First-principles data

When CsSnCl3 [Cmc21] is calculated with r2SCAN+rVV10, the ρ is 3.46 g/cc, the energy above the lowest-energy combination of other phases is 31 meV/atom and the cohesive energy per atom is 3.33 eV/atom. Experiment gives CsSnCl3 (monoclinic, P21/c) a density of 3.45 g/cm³ (single crystal, directly measured density). We ran r²SCAN on ZrSnF6 [R-3] and found that its ρ is 3.28 g/cc, its energy above the lowest-energy combination of other phases is 82 meV/atom and its cohesive energy per atom is 5.13 eV/atom. In experiments on ZrSnF6 (phase not stated), the density is 4.21 g/cm³ (298 K).